{"formula": "elementary step RhCl(CO)2* + Si* → Rh(CO)2* + SiCl* on Rh(100)", "xc": "RPBE//rev-vdW-DF2", "remark": "this method puts whole depositions too far uphill", "reaction energy at infinite separation of the adsorbed species [eV]": -0.61}
{"formula": "amorphous-phase ZnSnO3", "case": "reaction Sn-O + H2O → Sn-OH + H-O of one molecule with one Sn-O bond, at one 2.13 Å bond picked as typical, with the attacked Sn bonded to 6 O, and the leaving O to 1 Zn and 2 Sn at angles of 102° and 134° to the bond", "xc": "rev-vdW-DF2 on r2SCAN+rVV10 geometries", "remark": "the same calculation in r2SCAN+rVV10 missed its lab check on reaction energies; a learned potential made the glass; other bonds change too; the search is unsure in glasses with a metal; the molecule falls apart with no barrier; the attacked bond doesn't fully break", "reaction energy relative to the gas-phase molecule and the pristine glass (negative = exothermic) [eV]": 1.50}
{"formula": "N2O* → NO* + N* on Mo(110) precovered with 10.7 CO/nm²", "case": "1.12 nm² cell", "xc": "optB88-vdW//rev-vdW-DF2", "remark": "not checked against measurements; an adsorbed state may be short-lived", "reaction energy at infinite separation of the adsorbed species [eV]": -1.43}
{"formula": "(111) surface of diamond covered with hydrogen except at the reaction site", "case": "reaction SiH2(g) → SiH2* (addition to dangling bonds; one Si atom bonds to the bare site) at a bare C atom, a neighbouring C bears H, 0.88 nm² cell", "xc": "rev-vdW-DF2//r2SCAN+rVV10", "remark": "not checked against measurements; a structure isn't fully relaxed", "reaction energy ΔE, separated reactants → product [eV]": -2.52}
{"formula": "reaction Ti(CH3)2(Cp)* → Ti(CH3)(Cp)* + CH3* on Si/Ti-terminated C54-TiSi2(131) (axes a < b < c)", "xc": "RPBE//rev-vdW-DF2", "remark": "this method puts whole depositions too far uphill", "reaction energy at infinite separation of the adsorbed species [eV]": -0.57}
{"formula": "CH3NC(CH3)NCH2O* → CH3NC(CH3)NCH2* + O* on Cu(111)", "xc": "rev-vdW-DF2", "remark": "not checked against measurements", "reaction energy at infinite separation of the adsorbed species [eV]": 0.73}
{"formula": "SiH3N(C(CH3)(NCH(CH3)2))(CH(CH3)2)* → SiH2N(C(CH3)(NCH(CH3)2))(CH(CH3)2)* + H* on the Co/Si-terminated CoSi2(110) surface", "xc": "optB88-vdW//rev-vdW-DF2", "remark": "not checked against measurements; a lower, chelated state may have been missed", "reaction energy at infinite separation of the adsorbed species [eV]": -1.30}
{"formula": "reaction Ir(C2H4)2(acac)* → Ir(CH3C(O)CHC(CH2)O)(C2H4)2* + H* on Ir(100)", "case": "acac: acetylacetonate", "xc": "optB88-vdW//rev-vdW-DF2", "remark": "this method puts whole depositions too far uphill; a bond is so stretched that an adsorbate may be little more than its pieces", "reaction energy at infinite separation of the adsorbed species [eV]": -0.81}
{"formula": "the reaction SiHC(CH3)(NCH3)2* → Me-amd* + SiH* on Ni/Si-terminated NiSi(010) (axes b < a < c)", "case": "Me-amd: N,N'-dimethylacetamidinate", "xc": "RPBE//rev-vdW-DF2", "remark": "not checked against measurements", "reaction energy at infinite separation of the adsorbed species [eV]": -1.28}
{"formula": "bare Pt(111) surface", "case": "reaction GeH4 → GeH3* + H* (dissociative adsorption), 1.07 nm² cell", "xc": "RPBE//r2SCAN+rVV10", "remark": "not checked against measurements; its electronic state is in doubt", "reaction energy relative to the separated reactants, product at the best site found [eV]": -0.96}
{"formula": "Ni(tmeda)Cl2(ads) + AlCl2(ads) → Ni(tmeda)Cl(ads) + AlCl3(ads) on Ni2Al3(10-11) with Al termination", "case": "tmeda: tetramethylethylenediamine", "xc": "optB88-vdW//rev-vdW-DF2", "remark": "this method puts whole depositions too far uphill", "reaction energy at infinite separation of the adsorbed species [eV]": -0.70}
{"formula": "the reaction Ti(CH3)Cl3* + H* → Ti(CH3)Cl2* + HCl* on Si/Ti-terminated Ti5Si3(0001)", "xc": "optB88-vdW//rev-vdW-DF2", "remark": "this method puts whole depositions too far uphill; the program warned about an electronic state", "reaction energy at infinite separation of the adsorbed species [eV]": 1.84}